pristine amorphous Al₂O₃ surface, reaction AlCl3(PMe3)* + PMe3(g) → AlCl3(PMe3)2* at a top Al atom (originally bonded to 3 O), cell area 1.11 nm² by rev-vdW-DF2//r2SCAN+rVV10 (remark: not checked against measurements; a state may be metastable; one patch of a glass that a learned potential made) => reaction energy of the ligand uptake step -0.06 eV
zinc- and molybdenum-codoped wurtzite GaN, with 6.25% and 2.08% of cation sites occupied, respectively, fully relaxed, one Ga₄₄Zn₃MoN₄₈ SQS, uniform switching through the layered hexagonal (P6_3/mmc) structure by HSE06 on r2SCAN+rVV10 geometries => theoretical Eg (at the transition state) 2.0 eV
O vacancy with 2 of its neighboring O swapped for 2 N, near the a-Al₂O₃/a-InGaZnO₄ interface, 0.6 angstroms inside the Al₂O₃ (amorphous) from interface 1 by HSE06 (remark: one site in one model; shallow levels aren't counted; a nearby site is lower; a lower state of another sort isn't counted; the defect moves or rebonds away from this site; includes a wider rearrangement of the stack) => stable charge state at the VBM of amorphous InGaZnO₄ 4 e, stable charge state with the Fermi level at the conduction band minimum of a-InGaZnO₄ 0.00 e
3C-GaP, H interstitial defect (Hᵢ), charge 0, spin 1/2, about C3v symmetry, nucleus: P with 4 Ga at 2.35 to 2.36 Å, 4.52 Å from the atom with the most spin, mean of 6 alike by HSE06 (remark: this charge is never the stable one) => atomic spin population (Voronoi partitioning) 0.006 electrons, net s-electron spin within the atom's projector augmented-wave sphere 0.001 electrons, l = 1 component of the spin population in the atom's PAW sphere 0.002 electrons
NiAl (Pm-3m), Al migration by the vacancy mechanism, self-diffusion, rich limits set by the pure elements or spontaneous vacancies, ignoring other compounds by r2SCAN (remark: this method missed its lab check; an upper bound; diffusion in real samples may be far faster) => Ni-rich activation energy for diffusion via equilibrium vacancies 3.00 eV, Al-rich activation energy for diffusion via equilibrium vacancies 4.06 eV
MeSH adsorbed on bare θ-TaN(0001), ending in Ta, coverage 1.12 per nm², reacted: split into CH3S (on Ta) and H (on Ta), 1 S-H bond opened by vdW-DF2 (remark: the same calculation in r2SCAN+rVV10 missed its lab check; the surface is metastable, as it has a lower form; other products may be lower) => adsorption energy of the reacted state relative to the gas-phase molecule (negative if exothermic) -3.57 eV
Mn + Kr system (two neutral atoms in free space), lowest state found, E(AB) − E(A) − E(B) by scalar-relativistic Hartree-Fock (remark: not checked against measurements) => interaction energy at a separation of 2 Å 4.397 eV, interaction energy at a separation of 2.2 Å 2.612 eV, interaction energy at a separation of 2.4 Å 1.655 eV, interaction energy at a separation of 2.6 Å 1.097 eV, interaction energy at a separation of 2.8 Å 0.745 eV, interaction energy at a separation of 3 Å 0.509 eV
gaseous Hf(NHMe)(OMe)3⁻, doublet, anion of: trimethoxo(methylamido)hafnium by ωB97X-D3(BJ) (remark: the ion is at best metastable) => interatomic distance d(Hf-N) 2.084 Å, distance from the Hf centre to the nearest ligand O atom 1.982 Å, largest Hf–O separation between centre and ligand 2.002 Å, min ∠N-Hf-O 91 °, maximum N-Hf-O angle 117 °, smallest O–Hf–O valence angle 95 °